Simulation summary

Within ωB97M-V//ωB97X-D3(BJ), the gas-phase dissociative ionization e⁻ + Zr(CH2tBu)Cl3 → ZrCl3⁺ + CH2tBu + 2 e⁻ (remark: not checked against measurements) is found to have a thermochemical onset at 0 K of 10.79 eV.

Within ωB97M-V//ωB97X-D3(BJ), gaseous Ti(OiPr)2 (name: diisopropoxotitanium) is found to have a ΔE for cation relaxation from the neutral equilibrium structure of -0.25 eV and an anion relaxation energy (E_relaxed − E_neutral geometry) of -0.05 eV.

A surface N atom (bonded to 2 H and Si, and to Hf of the adsorbate; 0.1 Å below the adsorbate-free surface's top heavy atom; one of 2 alike) beside the adsorbed product of the step N-H* + HfCl4 → N-HfCl3* + HCl on α-cristobalite SiO2(101) with 4.9 NH2 per nm² (coverage 0.61 per nm²) was studied in r2SCAN ΔSCF on r2SCAN+rVV10 geometries (remark: its lab check passed, but had no case like this; one of several forms of this termination; the surface is metastable, as it has a lower form; the product may have lower forms), where its EB(N 1s) (adsorbate-free surface E_vac = 0, calibrated to one experimental line) equals 403.22 eV.

The reaction Si-O + HF → Si-F + H-O of one molecule with one Si-O bond in Zn₂SiO₄ in the amorphous state (for one 1.6 Å Si–O bond chosen for a low-energy transition state, attacked Si bonded to 4 O, leaving O bonded to 1 Si and 1 Zn with a bond angle of 109°) was studied in r2SCAN+rVV10 (remark: a learned potential made the glass; other bonds change too), where its ZPE(products) − ZPE(free reactant molecule) − ZPE(empty glass) equals 0.13 eV.